DFT results

Calculations on a chlorine substitutional on sulfur in a sheet of hafnium(IV) sulfide (1-in-24 replacement) with DFT (r2SCAN) yield a calculated largest spacing between adjacent energy levels near the Fermi level of 1.728 eV and a calculated electronic gap between occupied and empty levels of 0.000 eV.